Simulation summary

We ran PET-OMAD-S (machine-learned potential) on Cs₂Li₂ZrSe₄ [C222] and found that its compression modulus is 16 GPa. When RuCu2Al4 [I4/mmm] is calculated with MACE-MPA-0 (machine-learned potential), the compression modulus is 140 GPa. We ran PET-MAD-S 1.6 (machine-learned potential) on Sr₂In [I4/mmm] and found that its compression modulus is 17 GPa. When CsNbO₃ [R3m] is calculated with DFT (LDA) (remark: doubtful: the cell is unstable against strain in DFT), the compression modulus is 110 GPa. We ran DFT-PBEsol on Pt₃Se₂ [R32] and found that its compression modulus is 139 GPa. When CaIn₂PbIBr₅ [P1] is calculated with DFT-PBEsol, the compression modulus is 19 GPa. We ran PET-MAD-S 1.6 (machine-learned potential) on Ta2W2Mo [C2/m] and found that its compression modulus is 191 GPa. We ran MACE-MPA-0 (machine-learned potential) on LuOsSi₃ [I4mm] and found that its compression modulus is 129 GPa. When SrLi₂PtPb [I4mm] is calculated with MACE-MPA-0 (machine-learned potential), the compression modulus is 34 GPa. When Ta₂Pt₃ [I4/mmm] is calculated with DFT-r2SCAN, the compression modulus is 255 GPa. When TiTaVRh [F4̄3m] is calculated with PET-OMAD-S (machine-learned potential), the compression modulus is 185 GPa. We ran PET-MAD-S 1.6 (machine-learned potential) on Mg2ZrTiN4 [P2/m] and found that its compression modulus is 187 GPa. When WRuRhPt [Pmmm] is calculated with PET-OMat-S (machine-learned potential), the compression modulus is 286 GPa. When VRh₇ [Fm3̄m] is calculated with PET-MAD-S 1.6 (machine-learned potential), the compression modulus is 259 GPa. We ran DFT-PBEsol on K₂CaBr₄ [C2/m] and found that its compression modulus is 14 GPa. We ran HISS on Ru₂CuAl₃ [Cmmm] and found that its compression modulus is 199 GPa. When HfZnNi [I4mm] is calculated with DFT-PBEsol, the compression modulus is 148 GPa. When CaNiSi₂ [P6₃/mmc] is calculated with MACE-MPA-0 (machine-learned potential), the compression modulus is 92 GPa. We ran PET-OMat-S (machine-learned potential) on Rb₂K₂SrCa₃Sb₄ [Fmm2] and found that its compression modulus is 17 GPa. When NbIr₅ [Cmmm] is calculated with MACE-MPA-0 (machine-learned potential), the compression modulus is 360 GPa. When LaScRu [P4/nmm] is calculated with DFT-PBEsol, the compression modulus is 81 GPa. We ran SevenNet-0 (machine-learned potential) on CdHg2Zn2S5 [R3m] and found that its compression modulus is 54 GPa. When La4Se3S [Pm-3m] is calculated with PET-OMAD-S (machine-learned potential), the compression modulus is 74 GPa. We ran MACE-MPA-0 (machine-learned potential) on Hf₂PdAg [Fm3̄m] and found that its compression modulus is 121 GPa. We ran MACE-MPA-0+D3(BJ) (machine-learned potential) on SrCaCdS3 [C2/c] and found that its compression modulus is 60 GPa. We ran MACE-MPA-0 (machine-learned potential) on Mo2IrRh [P4/mmm] and found that its compression modulus is 311 GPa. We ran DFT-HSE06 on La₃AsS₂ [Immm] and found that its compression modulus is 80 GPa. When In₂GeF₄ [I4/mmm] is calculated with rVV10, the compression modulus is 31 GPa. When Zr₂V₃Ir [R3̄m] is calculated with DFT-PBEsol, the compression modulus is 191 GPa. When RhCu [Amm2] is calculated with SevenNet-l3i5 (machine-learned potential), the compression modulus is 187 GPa. We ran DFT-HSE06 on BaHgGa₂Al [I4̄m2] and found that its compression modulus is 51 GPa. We ran SevenNet-l3i5 (machine-learned potential) on Ta2Nb4Mo3W3 [Cm] and found that its compression modulus is 232 GPa.